Computed values

At the DFT (r2SCAN) level, CaSb<sub>2</sub>HfO<sub>6</sub> (R3, no. 146) (using the CaSb<sub>2</sub>TiO<sub>6</sub> cell parameters) shows a static dielectric constant κ of 10. According to DFT-PBEsol, Ga<sub>2</sub>ZnSTe<sub>2</sub>Se (P1, no. 1) ((100) biaxial strain, ε = -0.8%) (remark: doubtful) has a static dielectric constant κ of 12.